Calculations on a sheet of FeOCl with DFT-LDA (remark: not the ground state) yield a D(E) averaged from about 0.2 eV below to about 0.2 eV above E_F of 1.399 states/eV per atom, a DOS spin polarization near E_F of -38.27 % and a largest on-site spin moment of 3.399 μB.

With DFT (PBEsol), we obtain for Ba2CuInO3S in P4/nmm (+4.5% shear deformation between [110] and [001]) (remark: doubtful: the cells may differ in a second way, such as a distortion that only some of them made, so their differences needn't come from the stated change) a strain energy of 4.803 meV/atom.

Calculations on RhPt2Cu4Ni in I4/mmm (-1.5% biaxial strain in the (001) plane, other dimensions held) with r2SCAN meta-GGA yield a D(E) averaged from about 0.2 eV below to about 0.2 eV above E_F of 1.226 states/eV per atom, a strain energy of 8.276 meV/atom and an avg. in-plane stress (+ = tension) of -7.373 GPa.

With PET-MAD-S 1.6+D3(BJ) (machine-learned potential), we obtain for Be2Zn3S5 in R3m a lowest zone-centre optic mode frequency (negative when imaginary) of 56.75 1/cm.

Calculations on IrSiP in Pmn21 (+0.75% biaxial strain parallel to (010)) with mBEEF yield a cell volume per atom of 14.9 Å^3/atom.

With MACE-MPA-0 (machine-learned potential), we obtain for NbW in Amm2 (uniaxially strained by +1.6% along [001], zero transverse strain) a strain energy of 4.827 meV/atom and a σ_uniaxial (tensile > 0) of 5.596 GPa.

With r2SCAN meta-GGA, we obtain for RbRhS2 in R-3m a C33 of 98.41 GPa, a C44 of 37.54 GPa, an isotropic Poisson ratio (VRH) of 0.267, an aggregate compressional wave velocity V_P of 4.990 km/s, a shear sound speed (polycrystalline) of 2.814 km/s and a Debye temperature from elastic wave velocities of 337.3 K.

With r2SCAN meta-GGA, we obtain for Ir2NiSn in P4/mmm (lattice parameters set to Co2NiSn values) (remark: doubtful: it relaxed to a cell whose proportions differ from the given one's by over 8%) a magnetization M of 0.06 μB per atom.

With HSE12s, we obtain for Pt4Au3 in R3 a calculated band-gap energy of 0.00 eV.

Calculations on TlNa2Bi in Pmmn with HSE06 hybrid DFT yield a calculated smallest direct gap of 0.652 eV.

Calculations on GeBiSbTe4 in P21/m with rev-vdW-DF2 yield a cell volume per atom of 31.9 Å^3/atom.

Calculations on Ag3AsS4 in I-42m with PET-OMAD-S (machine-learned potential) yield a C44 of 18.37 GPa, an isotropic Poisson ratio (VRH) of 0.401, an aggregate compressional wave velocity V_P of 3.979 km/s, a shear sound speed (polycrystalline) of 1.621 km/s and a Debye temperature from elastic wave velocities of 195.3 K.

Calculations on Ag2HgSiSTe3 in Cm with MS-PBEl yield a cell volume per atom of 29.8 Å^3/atom.

Calculations on Al3B3N5Sb in Cm with DFT-LDA yield a cell volume per atom of 14.3 Å^3/atom.

With DFT-LDA, we obtain for Au2AgSb in P4/mmm an E_f of 0.05 eV per atom.

Calculations on NaAlS2 in R3m with vdW-DF-C09 yield a calculated smallest direct gap of 2.683 eV.

Calculations on Rb2Sc2Bi2Te in I4/mmm with DFT (PBEsol) yield a cell volume per atom of 37.2 Å^3/atom.

With DFT (PBEsol), we obtain for CoSnF6 in I4/m (AFM stacking of FM (001) layers) a volumetric mass density of 4.044 g cm⁻³ and an average distance from each atom to its closest neighbor of 1.984 Å.

With r2SCAN+rVV10, we obtain for MnRu2PdCo2 in P4mm (remark: not the ground state; doubtful: it relaxed to a cell whose proportions differ from the given one's by over 8%) a magnetization M of 1.97 μB per atom.

Calculations on Te2PtS6 in C2/m (under uniaxial strain of +0.75% in the [010] direction) with HSE06+D3 yield a cell volume per atom of 24.5 Å^3/atom.

Calculations on Sc4PtNi2Al in R-3m (-0.5% biaxial strain parallel to (0001)) with HSE12s yield a D(E) averaged from about 0.2 eV below to about 0.2 eV above E_F of 0.498 states/eV per atom, a strain energy of 0.535 meV/atom and an avg. in-plane stress (+ = tension) of -0.956 GPa.

With DFT (PBEsol), we obtain for Mo4Fe in I4/m a cell volume per atom of 14.5 Å^3/atom.

Calculations on BiNi2GaO6 in R3 with r2SCAN meta-GGA yield a C44 of 68.13 GPa, a largest on-site spin moment of 1.548 μB, an isotropic Poisson ratio (VRH) of 0.314, an aggregate compressional wave velocity V_P of 5.848 km/s, a shear sound speed (polycrystalline) of 3.045 km/s and a Debye temperature from elastic wave velocities of 461.7 K.

With HSE06 hybrid DFT, we obtain for Sr3MgO in Pm-3m (remark: doubtful: it includes the strain energy of another functional's geometry) an E_f of -1.06 eV per atom.